DFT results

tetragonal Ca2CuFeO4 [#123], under biaxial strain of +3.6% in the (001) plane, other dimensions fixed by PBEsol → average nearest-neighbor distance 2.108 Å, shortest bond length from Ca to its first coordination sphere 2.494 Å, maximum first-shell Ca–neighbour separation r_max 2.584 Å
TaNb3Si3Ge [Pm], +2.4% uniaxial strain along [001], other dimensions held by r2SCAN → average nearest-neighbor distance 2.607 Å, shortest bond length from Ta to its first coordination sphere 2.624 Å, maximum first-shell Ta–neighbour separation r_max 2.822 Å
monoclinic Ir2CoNiSi4 [#6], [001]–[010] shear strain: +1.8% by PBE → average nearest-neighbor distance 2.347 Å, shortest bond length from Si to its first coordination sphere 2.306 Å, maximum first-shell Si–neighbour separation r_max 2.779 Å
orthorhombic NbTa5 [#65], lattice parameters set to NbMo5 values by LDA → average nearest-neighbor distance 2.710 Å, average of the 8 shortest interatomic distances from the Ta site 2.716 Å
trigonal Ni2CuAl [#156], lattice parameters set to Ni2CuSn values by PBE → average nearest-neighbor distance 2.554 Å
Sb2S3, sheet, lattice parameters set to Sb2Se3 values by LDA → average nearest-neighbor distance 2.545 Å, vertical distance between the top and bottom atoms 5.409 Å, average S-site bond length (first coordination sphere) 2.730 Å
high quartz (SiO2), [1-100]–[11-20] shear strain: +0.75% by PBEsol → average nearest-neighbor distance 1.612 Å, shortest bond length from Si to its first coordination sphere 1.612 Å, maximum first-shell Si–neighbour separation r_max 1.613 Å
hexagonal FeRh2Ni [#187], lattice parameters set to FeCo2Ni values by PBEsol → average nearest-neighbor distance 2.449 Å, average of the 12 shortest interatomic distances from the Rh site 2.464 Å
monoclinic KO3Cl [P21/m], +0.75% shear strain between [100] and [010] by PBEsol → average nearest-neighbor distance 1.755 Å, shortest bond length from K to its first coordination sphere 2.782 Å, maximum first-shell K–neighbour separation r_max 3.148 Å
orthorhombic Mg3B5C [#38], under biaxial strain of +2.4% in the (010) plane, other dimensions fixed by PBE → average nearest-neighbor distance 1.986 Å, shortest bond length from B to its first coordination sphere 1.687 Å, maximum first-shell B–neighbour separation r_max 1.822 Å
AsSbSTe2, sheet, -1% equibiaxial in-plane strain by PBE → average nearest-neighbor distance 2.854 Å, vertical distance between the top and bottom atoms 6.731 Å, shortest bond length from Sb to its first coordination sphere 2.895 Å, maximum first-shell Sb–neighbour separation r_max 2.957 Å
monoclinic TiSSe [#10], lattice parameters set to HfSSe values by PBE+D3(BJ) → average nearest-neighbor distance 2.512 Å, average of the 6 shortest interatomic distances from the Ti site 2.537 Å
tetragonal Hf3ZrO8 [#115], ε = +1.5% along [100], all other strain components zero by PBE → average nearest-neighbor distance 2.072 Å, shortest bond length from Zr to its first coordination sphere 2.074 Å, maximum first-shell Zr–neighbour separation r_max 2.089 Å
trigonal Ta2ZrMoC2 [#156], lattice parameters set to Ta2VMoC2 values by r2SCAN → average nearest-neighbor distance 2.136 Å, average of the 3 shortest interatomic distances from the Zr site 2.217 Å
trigonal Ca3SiTe [#156], lattice parameters set to Ca3SiSe values by r2SCAN → average nearest-neighbor distance 3.023 Å, average of the 7 shortest interatomic distances from the Te site 3.292 Å
trigonal Co2AlSi2 [#164], [11-20]–[0001] shear strain: +1.12% by PBE → average nearest-neighbor distance 2.290 Å, shortest bond length from Al to its first coordination sphere 2.388 Å, maximum first-shell Al–neighbour separation r_max 2.392 Å
Mo3WS8, sheet, +3.2% equibiaxial in-plane strain by PBE → average nearest-neighbor distance 2.434 Å, vertical distance between the top and bottom atoms 3.065 Å, shortest bond length from Mo to its first coordination sphere 2.434 Å, maximum first-shell Mo–neighbour separation r_max 2.443 Å
orthorhombic Pb3Se2Te [#71], ε = -2.4% along [010], all other strain components zero by PBE → average nearest-neighbor distance 3.101 Å, shortest bond length from Pb to its first coordination sphere 3.101 Å, maximum first-shell Pb–neighbour separation r_max 3.261 Å
tetragonal Sr2HfTaO6 [#123], [001]–[110] shear strain: +6.75% by PBE → average nearest-neighbor distance 2.198 Å, shortest bond length from O to its first coordination sphere 2.026 Å, maximum first-shell O–neighbour separation r_max 2.088 Å
orthorhombic Pb2ZrTiO6 [#25], under biaxial strain of -2.25% in the (001) plane, other dimensions fixed by PBEsol → average nearest-neighbor distance 2.020 Å, shortest bond length from O to its first coordination sphere 1.769 Å, maximum first-shell O–neighbour separation r_max 2.065 Å
trigonal WZrSe2Te2 [#156], lattice parameters set to WReSe2Te2 values by rev-vdW-DF2 → average nearest-neighbor distance 2.681 Å, average of the 6 shortest interatomic distances from the Zr site 2.718 Å
trigonal InScAl2N4 [#156], under biaxial strain of +2% in the (10-10) plane, other dimensions fixed by PBE → average nearest-neighbor distance 1.996 Å, shortest bond length from Sc to its first coordination sphere 2.073 Å, maximum first-shell Sc–neighbour separation r_max 2.183 Å
Co2GeSi [P21/m], on the lattice of Pd2GeSi by PBEsol → average nearest-neighbor distance 2.410 Å, average of the 10 shortest interatomic distances from the Co site 2.703 Å
InGaAs2 [P3m1], -1.5% biaxial strain in the (0001) plane, other dimensions held by PBE → average nearest-neighbor distance 2.521 Å, shortest bond length from As to its first coordination sphere 2.480 Å, maximum first-shell As–neighbour separation r_max 2.664 Å
tetragonal AuReO4 [#88], lattice parameters set to AgReO4 values by PBEsol → average nearest-neighbor distance 1.877 Å, average of the 8 shortest interatomic distances from the Au site 2.512 Å
In4C2Sn [R3m], +4.5% biaxial strain in the (0001) plane, other dimensions held by rev-vdW-DF2 → average nearest-neighbor distance 2.556 Å, shortest bond length from Sn to its first coordination sphere 2.946 Å, maximum first-shell Sn–neighbour separation r_max 2.946 Å
monoclinic Ga4AlPAs4 [#8], under biaxial strain of +2.25% in the (001) plane, other dimensions fixed by PBEsol → average nearest-neighbor distance 2.446 Å, shortest bond length from Al to its first coordination sphere 2.478 Å, maximum first-shell Al–neighbour separation r_max 2.490 Å
Ba2Sb [I4/mmm], +3.6% shear strain between [110] and [001] by PBE → average nearest-neighbor distance 3.579 Å, shortest bond length from Sb to its first coordination sphere 3.544 Å, maximum first-shell Sb–neighbour separation r_max 3.914 Å
rhombohedral LuAlO3 [#160], under biaxial strain of -3% in the (0001) plane, other dimensions fixed by PBE → average nearest-neighbor distance 1.919 Å, shortest bond length from O to its first coordination sphere 1.841 Å, maximum first-shell O–neighbour separation r_max 1.896 Å
cubic CuTi [#221], lattice parameters set to CuZr values by PBEsol → average nearest-neighbor distance 2.790 Å, average of the 8 shortest interatomic distances from the Ti site 2.790 Å
ZrNiAl-type HfRuP, under biaxial strain of -3% in the (11-20) plane, other dimensions fixed by PBEsol → average nearest-neighbor distance 2.453 Å, shortest bond length from Hf to its first coordination sphere 2.597 Å, maximum first-shell Hf–neighbour separation r_max 3.315 Å
hexagonal ZnTe [#186], ε = +1% along [0001], all other strain components zero by PBEsol → average nearest-neighbor distance 2.628 Å, shortest bond length from Zn to its first coordination sphere 2.627 Å, maximum first-shell Zn–neighbour separation r_max 2.644 Å